Calculated properties

* tetragonal ZnCo2S4 (I4_1/amd), Zn-site Li (Li(Zn)), substituted fraction x = 1/4: GGA-PBEsol (remark: doubtful: the moment doesn't fit the electron count, so bands are partly filled on this k-mesh) net spin moment of the cell 0.699 μB, largest spin moment on one atom 0.063 μB